4H-SiC, complex formed by a substitutional B impurity at the Si site and the H interstitial, 4H polytype, charge -1, spin 1/2, on the hexagonal site of Si, about C3v symmetry, nucleus: C with 4 Si at 1.88 to 1.89 Å, 3.55 Å from the atom with the most spin, mean of 3 alike / r²SCAN on HSE06 geometries (remark: in a test radical the isotropic part was over 25% off the all-electron value) / isotropic ¹³C hyperfine coupling a 17.2 MHz / axial ¹³C hyperfine coupling b (A∥ = a + 2b) 0.21 MHz